Calculations on Fr2YbAgF6 [Fm-3m] with DFT (r2SCAN) yield a d_NN(Yb–F) of 2.15 Å, a d_NN(Ag–F) of 2.47 Å and a d_NN(Fr–F) of 3.27 Å.
With hybrid DFT (HSE06), we obtain for Zr_Dy in rhombohedral TlDySe₂ [R3̄m, No. 166] (remark: 4f levels left out) an E(+/0) - E_VBM of 1.02 eV, an E_CBM - E(+/0) of 0.68 eV, an E(0/-) - E_VBM of 1.52 eV and an E_CBM - E(0/-) of 0.18 eV.
Calculations on tetragonal AgIn₂PSe₂ [I4̄m2, No. 119] with r2SCAN+rVV10 yield a 1D u_rms(Ag) at 0 K of 0.060 Å, a 1D u_rms(In) at 0 K of 0.043 Å, a 1D u_rms(P) at 0 K of 0.051 Å and a 1D u_rms(Se) at 0 K of 0.048 Å.
With DFT (r2SCAN), we obtain for the 193Ir Mössbauer spectrum of AgIrS2 [R-3m] a ΔE_Q(Ir) of 2.14 mm/s, a V_zz at the Ir nucleus of 13.8 ×10²¹ V/m² and an EFG asymmetry parameter η at the Ir site of 0.00.
With DFT (r2SCAN), we obtain for orthorhombic Hf₂Au₈Al [Immm, No. 71] a V_zz at the Hf nucleus of 10.2 ×10²¹ V/m², an EFG asymmetry parameter η at the Hf site of 0.74, a Hf quadrupolar coupling magnitude of 829 MHz and a highest nuclear quadrupole resonance frequency of hafnium of 167 MHz.
Calculations on Au-197 Mossbauer data on orthorhombic Sc₃Au₂Zn₉ [Immm, No. 71] with DFT (r2SCAN) yield a ΔE_Q(Au) of -0.27 mm/s, a V_zz at the Au nucleus of -2.48 ×10²¹ V/m² and an EFG asymmetry parameter η at the Au site of 0.43.
Calculations on Au-197 Mossbauer data on monoclinic Pd₃AuBi [P2₁/m, No. 11] with DFT (r2SCAN) yield a ΔE_Q(Au) of 0.92 mm/s, a V_zz at the Au nucleus of 7.54 ×10²¹ V/m² and an EFG asymmetry parameter η at the Au site of 0.99.
With r2SCAN + SOC, we obtain for Ag2MnAsS4 [I-4] a m_L(Mn) with spins along the c direction of 0.006 Bohr magnetons and a Mn orbital magnetic moment (spin quantization axis along a) of 0.005 Bohr magnetons.